Simulation summary

solid C4H11ClGe (SMILES [CH3][Ge]([CH3])([CH3])[CH2]Cl), molecular crystal, space group Pna21, 4 formula units per primitive cell, hypothetical packing copied from the Si analogue
functional: r2SCAN-D4//rev-vdW-DF2
remark: the same calculation in rev-vdW-DF2 missed its lab check on differences between like compounds
static sublimation energy (no vibrations): 54.7 kJ/mol
sublimation enthalpy at 298 K: 49.5 kJ/mol
D4 dispersion part of the static sublimation energy: 32.1 kJ/mol